Computed values

formula	symmetry	case	method	remark	result
Fe5Co3Ni2	Cmmm	(001) plane strained biaxially by -1%	DFT-PBEsol	-	density of states within about 0.2 eV of the Fermi level 1.124 states/eV per atom; spin polarisation near the Fermi level -34.60 %; largest spin moment on one atom 2.473 μB; energy relative to the unstrained cell 0.572 meV/atom; mean in-plane stress, positive in tension -0.644 GPa
Ba2CeSnO6	P4/mmm	-	DFT-PBEsol	-	energy of formation -2.78 eV per atom
RhCuAl4	I422	+1% uniaxial strain along [001]	DFT-PBE	-	calculated band gap 0.00 eV
Sr2ZrSnO6	I4/m	-	DFT (r2SCAN)	doubtful	hole mass (harmonic mean over directions) 2.263 m_e